| Compound | Space group | Functional | Remark | Enthalpy of mixing ΔH_mix from the R3c end members ScAlO₃ and TiAlO₃ [meV atom⁻¹] |
|---|---|---|---|---|
| ScTiAl2O6 | R3 | LAK | doubtful: it includes the strain energy of another functional's geometry | 19.83 |